Calculated properties

Crystal; Symmetry; Case; Theory; Density of states within about 0.2 eV of the Fermi energy [states/eV per atom]
intermetallic MgZrNi2(110) surface; Fm-3m; 4.4 Å thick; LDA; 0.968